First-principles data

Calculations on Sc2C (space group R-3m) with r2SCAN+D4 yield a density of 3.21 g/cm³, an energy above competing phases of -66 meV/atom and a states at Fermi level of 0.54 per eV per atom.